DFT results

Within rev-vdW-DF2, a two-dimensional structure of W2S2SeTe (#8) (1L) is found to have a me* of 0.45 m_e.
Sr2Pb4I5Br7 (#6) was studied in HSE06, where its me* equals 0.49 m_e.
In4Al5Ga3P6As6 (#1) was studied in PBEsol, where its me* equals 0.13 m_e.
Cd2TaNbO7 (#8) was studied in r²SCAN-L, where its me* equals 0.73 m_e.
Mg6SiCTe2 (Fm-3m) was studied in r2SCAN, where its me* equals 0.32 m_e.
Within HISS, a two-dimensional structure of ZrSnS4 (#12) (1L) is found to have a me* of 0.83 m_e.
Na5H4F (#12) was studied in optB88-vdW, where its me* equals 0.56 m_e.
Within PBEsol, SrZrSb2O8 (#65) is found to have a me* of 0.33 m_e.